DFT results

Formula, Symmetry, Case, Method, Electron affinity [eV]
LaCrS3(001), Pnma, 13.0 Å thick layer, r2SCAN+rVV10, 4.2
LuTlS2(11-20), R-3m, 5.8 Å thick layer, HSE, 2.8